[r2SCAN+rVV10] Si(111):F with one F on every top-layer Si atom, plus 1.7 adsorbed F per nm², 1.15 nm² cell (remark: a rebuilt layer, which a real surface needn't reach): mean Bader charge (added F bonded to 1 Si) = -0.88 e, mean F-Si bond length (added F bonded to 1 Si) = 1.599 Å
[r2SCAN+rVV10] α-Al2O3(1-102) (initially bare) at a coverage of 0.8 HBr/nm², 1.22 nm² cell: mean Bader charge (added Br bonded to 1 Al) = -0.79 e, mean Br-Al bond length (added Br bonded to 1 Al) = 2.404 Å